First-principles data

When a Se-on-O substitution (Se_O) (site 1 of 3) in K4V2O7 (C2/m) (3.57% Se) is calculated with DFT-PBEsol, the calculated largest energy gap near the Fermi level is 2.999 eV and the calculated energy separation between the highest filled and lowest empty states is 2.999 eV. When a Ba-on-Rb substitution (Ba_Rb) in RbK2Bi (Fm-3m) (1 in 8) is calculated with HSEsol, the calculated largest energy gap near the Fermi level is 0.417 eV and the maximum atom-resolved spin moment is 0.010 μB. When a H-on-O substitution (H_O) (6-fold site) in CsNaTiO3 (Cmcm) (1 in 18) is calculated with DFT-HSE06, the calculated largest energy gap near the Fermi level is 3.067 eV, the calculated energy separation between the highest filled and lowest empty states is 2.307 eV, the total spin moment ms of the cell is 1 μB and the maximum atom-resolved spin moment is 0.676 μB. We ran DFT-HSE06 on a Cd-on-Ge substitution (Cd_Ge) in stannite Cu2HgGeS4 (I-42m) (1 in 4) and found that its calculated largest energy gap near the Fermi level is 1.009 eV and its calculated energy separation between the highest filled and lowest empty states is 0.000 eV. As measured, undoped Cu2HgGeS4 (high-temperature orthorhombic, Pmn21) has a band gap of 1.6 eV.